Calculations on orthorhombic LaSe2 (space group Pma2, no. 28) with PET-OMAD-S (machine-learned potential) yield a formation energy of -1.6 eV per atom.